bare Ru(0001) surface versus a methylated amorphous SiO2 surface used to model SiOCH, with 2.8 Si-CH3 and 1.4 OH per nm², initial uptake of tricarbonyl(trimethylenemethane)ruthenium after the inhibitor bis(dimethylamino)dimethylsilane (100 Pa; a full layer wherever it stays), precursor at 10 Pa by transition-state theory on rev-vdW-DF2//r2SCAN+rVV10 (no better than guessing on published processes) (remark: this method missed its lab check on sticking probabilities; first steps on ideal surfaces, not a film's selectivity; one patch of a glass that a learned potential made; the slab may have a lower form; this approach missed its lab check on selectivity; uptake on Ru(0001) may be too high; uptake on SiOCH may be too high) => log10 of the uptake rate ratio of Ru(0001) to SiOCH at 250 °C 7.8, log10 of the uptake rate ratio of Ru(0001) to SiOCH at 350 °C 6.4